First-principles data

formula & space group & system & functional & result \\
\hline
Si4Ge3Sn & P3m1 & As substituting for Ge (site 1 of 3), 1 in 12 & rev-vdW-DF2 & density of states within about 0.4 eV of the Fermi level 0.168 states/eV per atom \\
orthorhombic ZrTiSi2 & Pmn2_1 & Bi_{Si} (next to 2 Si, 4 Ti and 3 Zr), on 1 of 16 sublattice sites & PBEsol & density of states within about 0.4 eV of the Fermi level 0.409 states/eV per atom \\
antiperovskite Fe3AlC & - & - & r2SCAN & density of states within about 0.4 eV of the Fermi level 0.704 states/eV per atom; spin polarisation near the Fermi level -46.64 %; largest spin moment on one atom 1.996 μB \\
tetragonal CaMgHf2P4 & P4/mmm & Ca_{i}^0, simulation box of 32 atoms & r2SCAN & density of states within about 0.4 eV of the Fermi level 0.160 states/eV per atom \\
PtPdSi & I-4m2 & neutral Si-on-Pd antisite, 24-atom cell & r2SCAN & density of states within about 0.4 eV of the Fermi level 0.411 states/eV per atom \\
orthorhombic TiNbGe2 & Cmmm & Ta_{Ti}, dopant: Ta, 25% & revTPSS & density of states within about 0.4 eV of the Fermi level 0.523 states/eV per atom \\
trigonal InBPAs & P3m1 & V_{In}^0, simulation box of 36 atoms & revTPSS & density of states within about 0.4 eV of the Fermi level 0.144 states/eV per atom \\
rhombohedral TiHfCN & R3m & O_{N}, dopant: O, 14.3% & optB88-vdW & density of states within about 0.4 eV of the Fermi level 0.313 states/eV per atom \\